First-principles data

Crystal; Case; Functional; Remark; Passivation reaction energy (negative if exothermic) exchanging atoms with N2 molecules and H2 molecules (Fermi level at mid-gap of 4H-SiC) [eV]; Passivation reaction energy (negative if exothermic) from NH3, releasing 1/2 H2 (Fermi level at mid-gap of 4H-SiC) [eV]
C dangling bond (backed by three C, a C on a Si site of the top layer) with added NH2 near the interface of SiO2 on the polar faces of 4H-SiC (model 4); 1.1 Å deep in 4H-SiC, interface 1, Si-face (0001) 4H-SiC/SiO₂; HISS; "one site in one model; the site was built around H, so may be tight; a lower structure may be missing; its depth differs with its charge; not checked against measurements"; -1.91; -0.68